Simulation summary

Formula, Symmetry, Theory, Remark, "E_mix (ref. Ag2HgSnS2Se2 and Ag2HgSnS2Te2, both Fmm2) [meV per atom]"
Ag2HgSnS2TeSe, #8, DFT-LDA, doubtful: it includes the strain energy of another functional's geometry, -0.718